Calculated properties

Compound; Symmetry; Case; lab value; Theory; Remark; Result
rhombohedral V2MnCoAs2; R3m, no. 160; -4.5% equibiaxial strain in (11-20); -; PBE+U; -; "elastic strain energy 64.32 meV/atom; average in-plane normal stress (+ tensile, − compressive) -17.53 GPa"
monoclinic Hg2P3; C2/m, no. 12; -; -; SevenNet-0 (machine-learned potential); "doubtful: it relaxed to a cell whose proportions differ from the given one's by over 8%; without LO-TO splitting"; highest-frequency Γ mode without LO–TO splitting 380 cm-1
Fe2Ni4GeSi; P4/mmm; -; -; DFT (PBE); -; "mean density of states in a window of roughly ±0.2 eV centred on E_F 1.084 states/eV per atom; DOS spin polarization near E_F -54.58 %; highest spin magnetic moment among all atomic sites 2.356 Bohr magnetons"
1T-PtSe2; P-3m1; -4.5% biaxial strain in the (0001) plane, other dimensions held; PtSe2 (1T, P-3m1): band gap 0.62 eV (film, bilayer, scanning tunneling spectroscopy); rev-vdW-DF2; -; computed electronic band gap 0.00 eV
monoclinic Rb5KCo2O5; Cm, no. 8; -; -; PBE+U; -; volume 23.1 Å³ per atom
GaAlSe3; R-3; -; -; DFT (r2SCAN); -; computed electronic band gap 0.63 eV
KLaMg2O4; P4/mmm; -; -; HSE06@PBE; -; computed lowest direct band-gap energy E_dir 2.745 eV
tetragonal Ba3HfNb2O9; P4/mmm, no. 123; -; -; SevenNet-l3i5 (machine-learned potential); -; volume 14.5 Å³ per atom